According to HSE06 on r2SCAN geometries, SiC (space group P63mc, #186) (polytype 4H, shear plane (10-11), shear direction [-12-10], other σij = 0) (remark: on a coarse k-mesh that may miss the band edges) has a band gap at the r2SCAN maximum stress of 0.00 eV.
At the binary-encounter-Bethe (BEB) theory on Hartree-Fock orbitals with an ωB97M-V threshold level, gaseous GaMe(OEt) (name: ethoxo(methyl)gallium) (remark: not checked against measurements) shows a total electron ionization cross section at 8 eV of 0.0617 Å², a total electron ionization cross section at 10 eV of 0.346 Å², a total electron ionization cross section at 12 eV of 0.694 Å², a total electron ionization cross section at 15 eV of 1.73 Å², a total electron ionization cross section at 20 eV of 4.48 Å² and a total electron ionization cross section at 30 eV of 8.49 Å².
According to r2SCAN+rVV10, a pseudomorphic Pt film on Al(100) (1 ML coverage) has an E_vac − EF of 5.07 eV, a nearest-neighbor distance from the first layer to substrate Al of 2.50 Å, a magnitude of the Hirshfeld spin moment per top-layer atom of 0.00 Bohr magnetons and a top-layer d-band center, εd − EF of -2.97 eV.
At the RPBE ΔSCF on r2SCAN+rVV10 geometries level, a surface Ru atom (bonded to 6 Al and 4 Ru, and to O and N of the adsorbate; 0.1 Å above the adsorbate-free surface's top heavy atom) beside intact adsorbed Co(CO)3(NO) on pristine RuAl (110) facet (areal coverage of 1.00 per square nanometer) (remark: its lab check passed, but had no case like this; at best metastable, as a reacted form is lower) shows a binding energy offset of the ruthenium 3d5/2 photoemission peak from the substrate's own peak of 0.43 eV.